1. amorphous In-Ga-O with In:Ga = 1:2, Ga atom (bonded to 4 O; to 5 O without the defect; 1.86 Å from the defect) at an O vacancy (charge 0; the missing O was bonded to 1 In and 2 Ga; nearest metals Ga at 1.6 Å, In at 1.7 Å, Ga at 1.9 Å, Ga at 3.0 Å and Ga at 3.4 Å): HSE06 on r2SCAN geometries (remark: such values missed their lab check; a learned potential made the glass) ⁷¹Ga QCC (C_Q) -16.3 MHz
2. amorphous In-Ga-O with In:Ga = 1:1, Ga atom (bonded to 4 O at 1.85 to 1.89 Å) (the lower in coupling of 2 such), defect-free, quenched sample 5: LAK on r2SCAN geometries (remark: such values missed their lab check; a learned potential made the glass) ⁷¹Ga QCC (C_Q) -9.7 MHz
3. amorphous Ga-Zn-O with Ga:Zn = 1:1, Ga atom (bonded to 5 O; 3.29 Å from the defect) at an O vacancy (charge +2; the missing O was bonded to 4 Zn; nearest metals Zn at 1.8 Å, Zn at 2.1 Å, Zn at 2.4 Å, Zn at 2.5 Å and Ga at 3.0 Å): HSE06 on r2SCAN geometries (remark: such values missed their lab check; a learned potential made the glass) ⁷¹Ga QCC (C_Q) 6.5 MHz
4. amorphous Ga2O3, Ga atom (bonded to 4 O; 3.85 Å from the defect) at an O vacancy holding one H (charge +1; as H on metal; the missing O was bonded to 3 Ga; nearest metals Ga at 1.9 Å, Ga at 1.9 Å, Ga at 2.2 Å, Ga at 3.2 Å and Ga at 3.4 Å): r²SCAN (remark: such values missed their lab check; a learned potential made the glass; the sign means little, as η is near 1) ⁷¹Ga QCC (C_Q) -16.3 MHz, EFG asymmetry parameter η 0.95
5. amorphous In-Ga oxide (In:Ga = 1:5), Ga atom (bonded to 4 O; 3.91 Å from the defect) at interstitial H (charge -1; as a hydroxyl; nearest metals Ga at 2.4 Å, Ga at 2.5 Å, Ga at 2.5 Å, Ga at 2.7 Å and Ga at 2.8 Å): r²SCAN (remark: such values missed their lab check; a learned potential made the glass; metals trap two of the electrons, and in HSE06 such forms are almost never as stable as charge +1) ⁷¹Ga QCC (C_Q) 27.2 MHz, EFG asymmetry parameter η 0.51
6. amorphous Ga-Zn-O with Ga:Zn = 2:1, Ga atom (with a share of the trapped electrons; neighbours O at 1.85, 1.94 and 1.99 Å; nearest metal Ga at 2.38 Å; 2.45 Å from the defect) at interstitial H (charge -1; as a hydroxyl; nearest metals Ga at 2.4 Å, Zn at 2.5 Å, Ga at 2.7 Å, Zn at 2.8 Å and Ga at 2.9 Å): r²SCAN (remark: such values missed their lab check; a learned potential made the glass; metals trap two of the electrons; includes a lasting rearrangement of the glass; the sign means little, as η is near 1) ⁷¹Ga QCC (C_Q) -29.1 MHz, EFG asymmetry parameter η 0.91
7. amorphous Ga-Zn-O with Ga:Zn = 1:2, Ga atom (bonded to 5 O; 3.76 Å from the defect) at an O vacancy (charge +2; the missing O was bonded to 4 Zn; nearest metals Zn at 1.9 Å, Zn at 2.1 Å, Zn at 2.4 Å, Zn at 3.0 Å and Zn at 3.3 Å): LAK on r2SCAN geometries (remark: such values missed their lab check; a learned potential made the glass) ⁷¹Ga QCC (C_Q) 21.2 MHz
8. amorphous phase of In-Ga-Zn-O with 1:3:6 cation stoichiometry, Ga atom (bonded to 4 O at 1.85 to 1.92 Å), defect-free, quenched sample 6: r2SCAN with semicore states (remark: such values missed their lab check; a learned potential made the glass) ⁷¹Ga QCC (C_Q) 23.8 MHz